Calculated properties

free-standing rock-salt (Fm-3m) MgO(100) slab with 8 cation layers, (2×2) surface cell of 35 Å², 2 H₂O adsorbed per side by r2SCAN+rVV10 (remark: not checked against measurements) => mean cation–O bond length for 5-coordinate O at the surface 2.10 Å, mean Bader charge of 5-coordinate oxygen at the surface -1.65 e, average M–H₂O bond length for surface H₂O coordinated to 1 cation 2.21 Å, average Bader charge of surface H₂O bonded to 1 cation -0.05 e
a free-standing (100) film of 6 cation layers cut from rock salt (Fm-3m) ZnO, bare by r2SCAN+rVV10 (remark: not checked against measurements) => mean cation–O bond length for 5-coordinate O at the surface 2.13 Å, mean Bader charge of 5-coordinate oxygen at the surface -1.29 e